First-principles data

clean Ru(0001), reaction Ru(EtCp)2 → C14H17Ru* + H* (by C-H scission; Ru(EtCp)2 = bis(ethylcyclopentadienyl)ruthenium) at a full inhibitor layer of isopropanol (bound by iPrOH → C3H7O* + ½ H2; 3.8 per nm²), slab cell with a surface area of 1.57 nm²
functional: rev-vdW-DF2//r2SCAN+rVV10
remark: not checked against measurements; the inhibitors move aside, over an unknown barrier
reaction energy (from the separated reactants to the adsorbed products): 0.13 eV